1. adlayer of Cp on Si-terminated C49-TiSi2(021) (axes a < c < b), in-plane cell area 1.9 nm²: rev-vdW-DF2 (remark: not checked against measurements) average formation energy per adsorbate at a coverage of 0.5 nm⁻², relative to gas-phase CH4 and H2 5.28 eV, average formation energy per adsorbate at a coverage of 1.1 nm⁻², relative to gas-phase CH4 and H2 5.28 eV, average formation energy per adsorbate at a coverage of 1.6 nm⁻², relative to gas-phase CH4 and H2 5.31 eV, average formation energy per adsorbate at a coverage of 2.1 nm⁻², relative to gas-phase CH4 and H2 5.39 eV, average formation energy per adsorbate at a coverage of 2.6 nm⁻², relative to gas-phase CH4 and H2 5.45 eV, average formation energy per adsorbate at a coverage of 3.2 nm⁻², relative to gas-phase CH4 and H2 5.47 eV
2. a-SiO2 surface with OH coverage of 4.1 nm⁻², etch step (*O)2SiF2 + CHF3(g) → (*O)SiF3 + *OCHF2 (CHF3 breaking the Si-O back bond; once the site has reacted with 1 HF), Si site, starting coordination 2 F (1.57, 1.58 Å) + 2 O (1.60, 1.61 Å), rupture of the 1.61 Å bond, lateral cell area 1.45 nm²: RPBE//r2SCAN+rVV10 (remark: not checked against measurements; one patch of a glass that a learned potential made; one site of one small amorphous model; the surface is metastable, as it has a lower form) reactant adsorption energy (negative if bound) 0.13 eV, reaction energy ΔE_r (product relative to isolated reactants) 0.10 eV, reaction energy ΔE at the best site identified (product minus isolated reactants) 0.07 eV
3. Pca2₁ HfO2 with 6.25% Co on cation sites, compensated by vacancies on 3.12% of O sites, mechanically free, single SQS configuration Hf30Co2O62, uniform polarization flip, spacer layers turn polar and polar layers turn into spacers: DFT (r2SCAN) (remark: not checked against measurements) switching barrier E_b 71.9 meV per formula unit, ΔE between final and initial polarization states, E_final − E_initial, with dopants kept on their original sites 41.9 meV per formula unit, P_sp (half the switching charge along c) 46.3 μC/cm²
4. MnP-type tungsten monophosphide (Pnma), r²SCAN meta-GGA geometry, axes labelled c, a, b from longest to shortest: HSE06 + Boltzmann transport with a constant relaxation time (remark: the same calculation in r2SCAN missed its lab check on Hall coefficients for a constant mean free path; so anisotropic that a polycrystal's value can lie far from the mean) ordinary R_H (B ∥ a, B → 0, 295 K) -1.14 ×10⁻¹⁰ m³/C, normal Hall coefficient at 295 K (low field along b, negative for n-type conduction) -4.80 ×10⁻¹⁰ m³/C, low-field ordinary Hall coeff. (295 K, B ∥ c, n-type negative) 3.10 ×10⁻¹⁰ m³/C, ordinary ⟨R_H⟩ (295 K, B → 0, orientation average) -0.947 ×10⁻¹⁰ m³/C
5. clean (100)-oriented TiN surface, reaction Mo(NtBu)2(NMe2)2 → Mo(NtBu)2(NMe2)* + NMe2* (Mo(NtBu)2(NMe2)2 = bis(tert-butylimido)bis(dimethylamido)molybdenum) at a full inhibitor layer of 3-hexyne (bound by hexyne → C6H9* + ½ H2; 2.8 per nm²), A = 1.78 nm² per cell: r2SCAN+rVV10 (remark: an unconfirmed saddle; its electronic state is in doubt; the inhibitors move aside, over an unknown barrier) Mo–N distance between the reacting atoms in the transition state 3.15 Å, N–Ti distance between the reacting atoms in the transition state 2.14 Å
6. pair of identically oriented H-MoTe2 monolayers gliding over each other from AbA BcB to AbA CaC stacking, biaxial strain ε = +2%, site order: bottom to top, uppercase = anion: optB86b-vdW (remark: not checked against measurements; sensitive to the choice of valence shells) Frenkel-Kontorova shear soliton energy 0.886 eV/nm, tensile domain-wall energy per unit length in the FK model 1.432 eV/nm, tensile DW width (FK model) 4.81 nm
7. amorphous Ga2O3 (a-Ga2O3), Ga atom (bonded to 5 O; 2.69 Å from the defect) at interstitial H (charge +1; as a hydroxyl; nearest metals Ga at 2.3 Å, Ga at 2.4 Å, Ga at 2.5 Å, Ga at 2.7 Å and Ga at 3.1 Å): LAK on r2SCAN geometries (remark: such values missed their lab check; a learned potential made the glass) ⁷¹Ga QCC (C_Q) -17.2 MHz
8. water-induced Si–F bond rupture facilitated by HF in Si(OSiH3)3–F (a cluster mimicking fluorinated SiO2) under aqueous conditions, 3 additional explicit H₂O, etchant at 1 mol L⁻¹, associative reaction path: LC-ωPBE-D3(BJ)/SMD//B3LYP-D4 (remark: this method missed its lab check) ΔG‡(25 °C, largest rise from reactants or any earlier minimum) 82.5 kJ mol⁻¹, log10 of the reaction rate per bond in 1/s from the Eyring equation at 25 °C with 1 M etchant -1.7
9. low-density amorphous structure of InGaZnO4 at 4.75 grams per cubic centimetre, O atom (bonded to 1 In, 1 Ga and 1 Zn; 3.16 Å from the defect) at an O vacancy holding one H (charge -1; as H on metal; the missing O was bonded to 2 In and 1 Zn; nearest metals In at 2.1 Å, In at 2.1 Å, Zn at 2.2 Å, Zn at 2.7 Å and Zn at 3.6 Å): LAK on r2SCAN geometries (remark: such values missed their lab check; a learned potential made the glass; metals trap two of the electrons, and in HSE06 such forms are almost never as stable as charge +1) ¹⁷O quadrupole coupling constant (C_Q) 4.86 MHz
10. bixbyite yttrium(III) oxide, point defect Ta_{i}: hybrid DFT (HSE06) (remark: a lower state may be missing; spin-orbit coupling matters here, and is left out; less sure for a partly filled d or f shell; the host's gap may be too narrow; this method missed its lab check) E(0/-) - E_VBM 5.10 eV, E_CBM - E(0/-) 0.56 eV
11. Mg-doped m-HfO2 (P21/c), 6.25 cat% Mg, with 3.12% compensating O vacancies, zero external stress, random alloy modelled by one Hf30Mg2O62 SQS: r2SCAN+rVV10 (remark: not checked against measurements) shortest axis of the pseudocubic unit cell 5.104 Å, second-longest pseudocubic lattice parameter 5.144 Å, longest pseudocubic lattice parameter 5.274 Å
12. monoclinic (P21/c) ZrO2 with Y on 6.25% of the cation sites, Ti on 3.12% of the cation sites and compensating vacancies on 1.56% of the O sites, stress-free, one quasi-random Zr29Y2TiO63 cell: r2SCAN+rVV10 density 5.705 g/cc, effective polar optical phonon frequency 344 cm^-1
13. uncovered (111) face of rhodium, C atom (in C2H5S; bonded to 3 H and C) of reacted EtSH (split into C2H5S (on Rh) and H (on Rh)), 1.01 nm⁻² coverage: PBEsol ΔSCF on r2SCAN+rVV10 geometries (remark: its lab check passed, but had no case like this; other products may be lower) C 1s binding energy (referenced to the Fermi level, calibrated to one measured line) 284.80 eV
14. 4H-SiC(000-1) with all other sites capped by H, reaction SiH3* → SiH2* + H* (decomposition of an adsorbed fragment; the group's H moves to a surface C atom that is two bonds from its site) at two neighbouring top atoms (C-SiH3 and bare C), A = 0.98 nm² per surface cell: ωB97M-V//r2SCAN+rVV10 with a CCSD(T) cluster correction (remark: not checked against measurements) energy of reaction -0.53 eV
15. bixbyite indium sesquioxide (Ia-3), point defect Nb_{In}, In site with C2 symmetry, charge state +2, free-carrier scattering neglected, defect concentration 1 × 10²⁰ cm⁻³: HSE06 (partly with r2SCAN force constants) + T-matrix and Boltzmann transport (remark: the same calculation in r2SCAN missed its lab check on dopants that give free carriers) lattice thermal conductivity κ_L at room temperature in the mass-only approximation for defect scattering 12.7 W/(m K)
16. bond scission in SiHN(C(CH3)(NCH(CH3)2))(CH(CH3)2)* giving iPr-amd* + SiH* on CoSi(100) with mixed Co/Si termination, iPr-amd: N,N'-diisopropylacetamidinate: r2SCAN+rVV10//rev-vdW-DF2 (remark: the same calculation in rev-vdW-DF2 missed its lab check; the slab's lower magnetic state isn't used) transition-state energy relative to the adsorbed reactant 0.17 eV
17. MgNiGe (Pnma): LAK (remark: not checked against measurements) S_F, summed over both spins 21.4 Å⁻², average carrier speed at the Fermi level 6.08 ×10⁵ m/s, DOS at E_F 0.383 states/(eV atom)
18. isolated Co adatom on Co(0001) with 0.25 ML of Ge substituted into the surface layer: RPBE (remark: the added element's arrangement is assumed) shortest distance to an Co atom at the most stable adsorption site 2.29 Å, Δz from the clean surface's topmost atom, at the most stable binding site 1.46 Å, Bader charge q in the most favorable site 0.09 e, adatom local spin magnetic moment, magnitude, by Hirshfeld analysis at the energetically most favourable site 2.15 μB
19. Si-doped monoclinic Hf0.5Zr0.5O2 (P21/c) with 6.25% of cation sites substituted, in-plane lattice fixed to the polar phase's (111) plane at -3% biaxial strain, most stable orientation of this phase, one Hf15Zr15Si2O64 special quasirandom structure: r2SCAN+rVV10 (remark: the monoclinic phase is strongly distorted) volume per cation 33.89 Å3, mean in-plane stress (tensile positive) -4.0 GPa
20. the gas-phase reaction BH3 + H2O → BH2(OH) + H2: CCSD(T)//PBE0-D3(BJ) molar enthalpy of reaction, Δ_rH_m, at 298 K -132.6 kJ mol⁻¹
21. substitutional As at a site 2.2 Å below the W(110) surface: RPBE on rescaled rev-vdW-DF2 geometries (remark: the same calculation in rev-vdW-DF2 missed its lab check on pure metals) energy change on replacing one tungsten atom with arsenic drawn from gaseous AsH3 less 3/2 H2, the removed atom going to solid tungsten 1.57 eV, segregation energy ΔE_seg referenced to a like site 4.4 Å beneath the surface (negative values favour this site) 0.21 eV
22. wurtzite zinc monoxide (P6_3mc), point defect Fe_{Zn}, charge +1, spin 5/2, about C3v symmetry, nucleus: Zn with 4 O at 1.95 to 2.04 Å, 3.24 Å from the atom with the most spin, mean of 3 alike: PBEsol on HSE06 geometries (remark: the isotropic part lacks core polarization) ⁶⁷Zn Fermi contact parameter a 0.83 MHz, b(⁶⁷Zn) (hyperfine convention A∥ = a + 2b) 0.26 MHz
23. pair of neutral He and Sb atoms in vacuum, lowest state found, E(AB) − E(A) − E(B): scalar-relativistic Hartree-Fock (remark: not checked against measurements) interaction energy ΔE_int at 0.8 Å 60.04 eV, interaction energy ΔE_int at 0.9 Å 38.53 eV, interaction energy ΔE_int at 1 Å 25.00 eV, interaction energy ΔE_int at 1.1 Å 16.55 eV, interaction energy ΔE_int at 1.2 Å 11.27 eV, interaction energy ΔE_int at 1.3 Å 7.971 eV
24. slab model of the orthorhombic Pbcn HfO2 (100) surface (free-standing, 6 cation layers), indices w.r.t. 4.9×5.7×5.2 Å cell, O swapped for 2 F on both sides, 1× per side per 30 Å²: PBEsol on r2SCAN+rVV10 geometries (remark: not checked against measurements) surface energy σ (mean of both faces, relative to the crystal and free HF and H2O at 0 K) 0.50 J/m², excess energy over the bulk monoclinic (P21/c) polymorph and free HF and H2O molecules at 0 K 287.6 meV per cation, bulk energy of the parent phase with respect to monoclinic P21/c bulk 133.1 meV per cation, oxygen-to-fluorine substitution energy of the bare film per O replaced by 2 F (reactant HF, byproduct H2O, negative if favorable) -2.654 eV, abs(E_vac(top face) − E_vac(bottom face)) 0.00 eV
25. antipolar orthorhombic (Pbca) ZrO2 with Li on 6.25% of the cation sites and compensating vacancies on 4.69% of the O sites, stress-free, one quasi-random Zr30Li2O61 cell: DFT-PBEsol (remark: not checked against measurements) relative energy with respect to the monoclinic phase 43.8 meV per formula unit
26. aqueous [Ru(C3H6NO2)(H2O)4]²⁺, octahedral, doublet, ligand bound by 1 amine N and 1 carboxyl O; ligand, in any protonation state: L-alaninate: ωB97M-V/SMD//B3LYP-D4 with no outer waters Wiberg bond index between Ru and the carboxyl O of the ligand 0.57, WBI of the Ru–N bond to the ligand's amino group 0.49, smallest WBI between Ru and a coordinated water molecule 0.27, highest WBI among the Ru–H2O bonds 0.39
27. a-HfO2 on a-Al2O3, O atom (bonded to 1 Al at 1.83 Å and 2 Hf at 2.06 to 2.12 Å; 1.6 Å from the defect's centre; 1.3 Å into the amorphous HfO2 from the interface) at an O vacancy (charge +2; 1.7 Å into the amorphous HfO2 from the interface) in a stack: HSE06 ΔSCF (remark: atoms' shifts narrowly missed their lab check; one small model of the interface; includes a wider rearrangement of the stack) O 1s chemical shift from the average binding energy in the bulk-like region of the amorphous HfO2 in the absence of the defect 0.94 eV
28. the gas-phase dissociative ionization e⁻ + BH2(OEt) → BH2⁺ + OEt + 2 e⁻: ωB97M-V//ωB97X-D3(BJ) (remark: not checked against measurements; a structure keeps a stray imaginary mode) thermochemical threshold E_th(0 K) 14.15 eV
29. reaction Sc(acac)3* + H* → Sc(acac)2* + Hacac* on Al/Sc-terminated Al3Sc(111), Hacac: acetylacetone (enol), acac: acetylacetonate: rev-vdW-DF2 (remark: this method puts whole depositions too far uphill) reaction energy with each species adsorbed separately 1.20 eV
30. 3C-SiC (F-43m) with B on 6.25% of the Si sites (3.0×10²¹ cm⁻³), periodic array of neutral dopants, at the undoped r2SCAN lattice, no spin-orbit coupling: LAK on r2SCAN geometries (remark: not checked against measurements) ε_v − ε_F 0.262 eV, conduction band minimum relative to the Fermi level 2.391 eV
31. Σ85 (920)[001] symmetric tilt grain boundary in fcc Al: DFT (r2SCAN) (remark: not checked against measurements) W_sep referenced to bulk-cut surfaces after relaxation 1.61 J/m², single-crystal cleavage work parallel to the boundary planes 2.29 J/m²
32. In-P bond breaking by HBr(aq) in InP modeled as an InCl2(H2O)-PH2 cluster, 3 extra explicit H2O, [preassociated etchant] = 1 M, via initial coordination of the entering group to the metal: ωB97M-V/SMD//B3LYP-D4 (remark: this method missed its lab check; includes the metal's uptake of water; the metal may hold too few waters) G_rel of the reactant complex (RC) at 25 °C, with the infinitely separated reactants set to zero 15.4 kJ mol⁻¹, ΔG_TS1 relative to the sum of the isolated reactants (In–Br bond making, T = 25 °C) 25.3 kJ mol⁻¹, Gibbs free energy of the first intermediate (bond intact, new non-water ligand on the metal) relative to the separated reactants at 25 °C -10.8 kJ mol⁻¹, Gibbs energy ΔG of transition state 2 (transfer of hydrogen) relative to the infinitely separated reactants at 25 °C 35.9 kJ mol⁻¹, ΔG(IM2) relative to isolated reactants (bond unbroken, new metal-bound group other than H₂O, T = 25 °C) -25.5 kJ mol⁻¹, ΔG‡ for In-P bond cleavage via TS3 measured from the separated reactants at 25 °C -20.4 kJ mol⁻¹